compound; symmetry; case; expt.; functional; result
ordered LiIn₀.₅Ga₀.₅S₂; I4̄2m; -; -; r²SCAN; "strong-absorption onset (α = 10 μm⁻¹) 3.741 eV; reflectance R at λ = 589 nm 16.49 %; optical constant n at 589 nm 2.367; k (589 nm) 0.000; optical constant n at 193 nm 2.507; k (193 nm) 1.187"
LuBiC₃N₆; R3; -; -; DD-RSH-CAM; "strong-absorption onset (α = 10 μm⁻¹) 4.765 eV; reflectance R at λ = 589 nm 12.29 %; optical constant n at 589 nm 2.080; k (589 nm) 0.000; optical constant n at 193 nm 2.073; k (193 nm) 1.349"
BaCaO2; P4/nmm; -; -; r²SCAN; "strong-absorption onset (α = 10 μm⁻¹) 4.577 eV; reflectance R at λ = 589 nm 11.31 %; optical constant n at 589 nm 2.013; k (589 nm) 0.000; optical constant n at 193 nm 2.460; k (193 nm) 1.004"
AgCuS; Ima2; -; -; r2SCAN+D3(BJ); "strong-absorption onset (α = 10 μm⁻¹) 1.875 eV; reflectance R at λ = 589 nm 34.45 %; optical constant n at 589 nm 3.662; k (589 nm) 0.784; optical constant n at 193 nm 1.952; k (193 nm) 1.534"
GeH₄; I4̄3m; -; -; rev-vdW-DF2; "strong-absorption onset (α = 10 μm⁻¹) 6.159 eV; reflectance R at λ = 589 nm 6.546 %; optical constant n at 589 nm 1.688; k (589 nm) 0.000; optical constant n at 193 nm 3.012; k (193 nm) 0.557"
KNiO₆I; P312; uniaxial [0001] strain of -1.2%; -; PBEsol; "strong-absorption onset (α = 10 μm⁻¹) 1.528 eV; reflectance R at λ = 589 nm 24.11 %; optical constant n at 589 nm 2.552; k (589 nm) 0.913; optical constant n at 193 nm 1.256; k (193 nm) 0.164"
ZrSeTe; I2₁2₁2₁; -; -; GW (G₀W₀@r2SCAN); "strong-absorption onset (α = 10 μm⁻¹) 2.660 eV; reflectance R at λ = 589 nm 23.02 %; optical constant n at 589 nm 2.845; k (589 nm) 0.000; optical constant n at 193 nm 1.418; k (193 nm) 1.490"
Al3GaNPAs2; Cm; -; -; MGGAC; "strong-absorption onset (α = 10 μm⁻¹) 3.275 eV; reflectance R at λ = 589 nm 23.76 %; optical constant n at 589 nm 2.901; k (589 nm) 0.050; optical constant n at 193 nm 2.242; k (193 nm) 2.523"
CuBSSe; Cc; (100) biaxial strain, ε = +0.8%; -; r²SCAN; "strong-absorption onset (α = 10 μm⁻¹) 2.919 eV; reflectance R at λ = 589 nm 27.83 %; optical constant n at 589 nm 3.233; k (589 nm) 0.003; optical constant n at 193 nm 2.723; k (193 nm) 1.490"
MgGa₂SnN₄; Amm2; -; -; MS1; "strong-absorption onset (α = 10 μm⁻¹) 2.759 eV; reflectance R at λ = 589 nm 19.55 %; optical constant n at 589 nm 2.547; k (589 nm) 0.289; optical constant n at 193 nm 2.588; k (193 nm) 1.254"
Mg3BN3; P4/mmm; -1% biaxial strain in the (001) plane; -; HSE06; "strong-absorption onset (α = 10 μm⁻¹) 4.648 eV; reflectance R at λ = 589 nm 12.57 %; optical constant n at 589 nm 2.097; k (589 nm) 0.053; optical constant n at 193 nm 2.248; k (193 nm) 0.496"
SnS2; P63/mmc; -; SnS2 (P-3m1): refractive index 2.16 (at 589 nm, least principal value); MS-PBEl; "strong-absorption onset (α = 10 μm⁻¹) 1.949 eV; reflectance R at λ = 589 nm 32.31 %; optical constant n at 589 nm 3.457; k (589 nm) 0.751; optical constant n at 193 nm 2.642; k (193 nm) 2.669"
ScAgS₂O₈; C2/m; -; -; TASK; "strong-absorption onset (α = 10 μm⁻¹) 6.035 eV; reflectance R at λ = 589 nm 5.690 %; optical constant n at 589 nm 1.627; k (589 nm) 0.000; optical constant n at 193 nm 1.929; k (193 nm) 0.498"
RbCuC2; P4/mmm; -; -; PBEsol; "strong-absorption onset (α = 10 μm⁻¹) 2.112 eV; reflectance R at λ = 589 nm 20.99 %; optical constant n at 589 nm 2.597; k (589 nm) 0.459; optical constant n at 193 nm 1.633; k (193 nm) 0.505"
epsilon-FeSi; P213; -; -; HSEsol; "strong-absorption onset (α = 10 μm⁻¹) 1.473 eV; reflectance R at λ = 589 nm 46.30 %; optical constant n at 589 nm 4.876; k (589 nm) 1.341; optical constant n at 193 nm 3.132; k (193 nm) 1.991"
ordered Ga₀.₄Al₀.₆P; Cm; uniaxial [100] strain of +1.5%; -; r²SCAN; "strong-absorption onset (α = 10 μm⁻¹) 3.407 eV; reflectance R at λ = 589 nm 27.04 %; optical constant n at 589 nm 3.167; k (589 nm) 0.000; optical constant n at 193 nm 1.567; k (193 nm) 3.036"
LaBiIn₂O₆; Pmn2₁; (010) biaxial strain, ε = -1%; -; r²SCAN; "strong-absorption onset (α = 10 μm⁻¹) 3.883 eV; reflectance R at λ = 589 nm 16.20 %; optical constant n at 589 nm 2.347; k (589 nm) 0.000; optical constant n at 193 nm 2.316; k (193 nm) 1.399"
BiVO₄; Cmcm; -; BiVO4 (phase not stated): refractive index 2.45 (at 670 nm, mean index); HSE06; "strong-absorption onset (α = 10 μm⁻¹) 3.768 eV; reflectance R at λ = 589 nm 14.88 %; optical constant n at 589 nm 2.256; k (589 nm) 0.000; optical constant n at 193 nm 2.357; k (193 nm) 1.206"
Ba2Sr4TiO8; I4/mmm; -; -; PBEsol; "strong-absorption onset (α = 10 μm⁻¹) 3.338 eV; reflectance R at λ = 589 nm 14.21 %; optical constant n at 589 nm 2.210; k (589 nm) 0.000; optical constant n at 193 nm 2.127; k (193 nm) 0.741"
SrTaNO2; Pmc21; -2% uniaxial strain along [010]; -; r²SCAN; "strong-absorption onset (α = 10 μm⁻¹) 3.105 eV; reflectance R at λ = 589 nm 22.43 %; optical constant n at 589 nm 2.789; k (589 nm) 0.156; optical constant n at 193 nm 2.000; k (193 nm) 1.271"
ordered Sc₀.₂₅Al₀.₇₅N; Amm2; atomic ordering with C2 symmetry; -; PBEsol; "strong-absorption onset (α = 10 μm⁻¹) 3.957 eV; reflectance R at λ = 589 nm 18.30 %; optical constant n at 589 nm 2.495; k (589 nm) 0.000; optical constant n at 193 nm 2.326; k (193 nm) 1.458"
PtN₂O₂; R3̄m; -; -; revTPSS; "strong-absorption onset (α = 10 μm⁻¹) 2.436 eV; reflectance R at λ = 589 nm 22.16 %; optical constant n at 589 nm 2.779; k (589 nm) 0.001; optical constant n at 193 nm 1.773; k (193 nm) 1.133"
trirutile ZnTa₂O₆; -; (100) biaxial strain, ε = +1.5%; -; HSE06; "strong-absorption onset (α = 10 μm⁻¹) 4.937 eV; reflectance R at λ = 589 nm 14.31 %; optical constant n at 589 nm 2.217; k (589 nm) 0.000; optical constant n at 193 nm 2.612; k (193 nm) 1.397"
KBi₂NbO₆; R3; -; -; PBEsol; "strong-absorption onset (α = 10 μm⁻¹) 3.142 eV; reflectance R at λ = 589 nm 21.23 %; optical constant n at 589 nm 2.709; k (589 nm) 0.000; optical constant n at 193 nm 1.762; k (193 nm) 1.663"
Be₄HgTe₅; I4̄m2; -; -; r²SCAN; "strong-absorption onset (α = 10 μm⁻¹) 2.291 eV; reflectance R at λ = 589 nm 29.87 %; optical constant n at 589 nm 3.404; k (589 nm) 0.144; optical constant n at 193 nm 1.740; k (193 nm) 2.860"
Cs₂AgRhCl₆; Fm3̄m; -; -; PBEsol; "strong-absorption onset (α = 10 μm⁻¹) 1.932 eV; reflectance R at λ = 589 nm 41.96 %; optical constant n at 589 nm 3.942; k (589 nm) 1.657; optical constant n at 193 nm 1.924; k (193 nm) 0.193"
KNbO₃; Pm3̄m; uniaxial [001] strain of -1%; unstrained KNbO3 (Amm2): refractive index 2.2 (single crystal, at 633 nm); HSE06; "strong-absorption onset (α = 10 μm⁻¹) 3.740 eV; reflectance R at λ = 589 nm 15.03 %; optical constant n at 589 nm 2.266; k (589 nm) 0.000; optical constant n at 193 nm 2.145"
ilmenite-type ZnGeO3; R-3; -0.75% biaxial strain in the (11-20) plane; -; r²SCAN; "strong-absorption onset (α = 10 μm⁻¹) 4.749 eV; reflectance R at λ = 589 nm 11.18 %; optical constant n at 589 nm 2.004; k (589 nm) 0.000; optical constant n at 193 nm 2.286; k (193 nm) 0.344"
ordered LaAl₀.₅Ga₀.₅O₃; R3̄; -; -; HSE06; "strong-absorption onset (α = 10 μm⁻¹) 6.981 eV; reflectance R at λ = 589 nm 11.16 %; optical constant n at 589 nm 2.003; k (589 nm) 0.000; optical constant n at 193 nm 2.475; k (193 nm) 0.029"
SrGa₂PtO₆; R3̄; -; -; r²SCAN; "strong-absorption onset (α = 10 μm⁻¹) 4.511 eV; reflectance R at λ = 589 nm 12.94 %; optical constant n at 589 nm 2.124; k (589 nm) 0.000; optical constant n at 193 nm 1.405; k (193 nm) 1.797"
SrW₂S₆; C2/m; -; -; r²SCAN; "strong-absorption onset (α = 10 μm⁻¹) 1.198 eV; reflectance R at λ = 589 nm 31.16 %; optical constant n at 589 nm 3.113; k (589 nm) 1.083; optical constant n at 193 nm 2.033; k (193 nm) 1.738"
SbAlO₃; Cm; in the SbGaO₃ lattice; -; DSH; "strong-absorption onset (α = 10 μm⁻¹) 5.333 eV; reflectance R at λ = 589 nm 10.85 %; optical constant n at 589 nm 1.982; k (589 nm) 0.000; optical constant n at 193 nm 2.414; k (193 nm) 0.775"